First-principles data

Formula	Symmetry	lab value	Theory	Result
zirconium nitride (Zr3N2)	R-3c	-	PBEsol	average volume per atom 14.1 Å³ per atom
Si	-	density = 2.33 g/cm³ (diamond type), cohesive energy = 450 kJ/mol (heat of vaporisation)	r2SCAN	calculated density 2.31 g/cm³; energy relative to the most stable decomposition products 0 meV/atom; cohesive energy (E_coh) 4.67 eV atom⁻¹